{"formula": "loss of one H atom from adsorbed CH2NC to the Mo(111) surface, leaving CHNC* and H*", "xc": "harmonic transition-state theory on optB88-vdW//rev-vdW-DF2", "remark": "the same calculation in rev-vdW-DF2 missed its lab check on barriers", "log10 of the forward rate constant in s⁻¹ (200 °C)": 9.6, "log10 of the forward rate constant in s⁻¹ (300 °C)": 10.2, "log10 of the forward rate constant in s⁻¹ (400 °C)": 10.6, "log10 of the backward rate constant in s⁻¹ (300 °C, per site at unit coverages)": 6.4}